First-principles data

breakdown of CCHCHCHCO already adsorbed on rhodium (100) into CHCHCHC* and CO* by rev-vdW-DF2 => C···C distance in the TS, breaking bond 1.77 Å, imaginary frequency of the transition state (magnitude, rigid slab) 406 cm⁻¹, Q$_{ads}$^TS (Bader, net) -0.66 e, ZPE(TS) − ZPE(reactant state) -0.05 eV
breakdown of CCH$_{2}$CHCCCHCHC already adsorbed on iridium (100) into CH$_{2}$CHCCCHCHC* and adsorbed C by rev-vdW-DF2 => C···C distance in the TS, breaking bond 2.00 Å, imaginary frequency of the transition state (magnitude, rigid slab) 420 cm⁻¹, Q$_{ads}$^TS (Bader, net) -1.06 e, ZPE(TS) − ZPE(reactant state) -0.07 eV
elementary step CCHCHC* → CHCHC* + C* on Ni$_{2}$Al$_{3}$(10$\bar{1}$1) with Al termination by rev-vdW-DF2 => C···C distance in the TS, breaking bond 2.33 Å, imaginary frequency of the transition state (magnitude, rigid slab) 267 cm⁻¹, Q$_{ads}$^TS (Bader, net) -4.74 e, ZPE(TS) − ZPE(reactant state) -0.06 eV
CH$_{3}$NC(CH$_{2}$)NCH$_{3}$_ad → CH$_{3}$NCNCH$_{3}$_ad + CH$_{2}$_ad on Cl-precovered CoSi$_{2}$(111) (Si-term., 5.4 Cl_ad/nm²), surface cell area 1.12 nm² by rev-vdW-DF2 (remark: the layer has a lower arrangement that the search missed; the surface itself rearranges; counts from the reactant's rearranged layer; the barrier may be too low, as DFT didn't follow the whole path) => C···C distance in the TS, breaking bond 2.42 Å, imaginary frequency of the transition state (magnitude, rigid slab) 248 cm⁻¹, Q$_{ads}$^TS (Bader, net) -1.99 e, ZPE(TS) − ZPE(reactant state) -0.09 eV
the reaction (Cp)* → CHCHCHCHCH* on Al-terminated NiAl(100) by rev-vdW-DF2 => C···C distance in the TS, breaking bond 2.47 Å, imaginary frequency of the transition state (magnitude, rigid slab) 424 cm⁻¹, Q$_{ads}$^TS (Bader, net) -2.27 e, ZPE(TS) − ZPE(reactant state) -0.09 eV
the reaction C2H6* → 2 CH3* on Mo/Si-terminated tetragonal MoSi2(110) by rev-vdW-DF2 => C···C distance in the TS, breaking bond 2.03 Å, imaginary frequency of the transition state (magnitude, rigid slab) 647 cm⁻¹, Q$_{ads}$^TS (Bader, net) -0.29 e, ZPE(TS) − ZPE(reactant state) -0.10 eV